Calculated properties

compound	symmetry	system	functional	remark	result
hexagonal GaN	-	N vacancy next to a Sn atom occupying a Ga lattice site, charge +1, spin 1/2, about C1 symmetry, nucleus: Ga with 3 N at 1.90 to 1.93 Å, 3.24 Å from the atom with the most spin	r2SCAN on HSE06 geometries	-	quadrupole coupling eQVzz/h of ⁶⁹Ga 56.6 MHz; net spin on the atom (in its Voronoi cell) 0.135 electrons
beta-Ga₂O₃	C2/m	Ti atom occupying a Ga lattice site next to a Li atom occupying a Ga lattice site, charge 0, spin 1/2, on the Ga site with 4 O at a mean 1.84 Å and the Ga site with 6 O at a mean 2.00 Å, about C1 symmetry, nucleus: Ga with 4 O at 1.83 to 1.86 Å, 3.31 Å from the atom with the most spin	r2SCAN on HSE06 geometries	the sign means little, as η is near 1	quadrupole coupling eQVzz/h of ⁶⁹Ga 15.8 MHz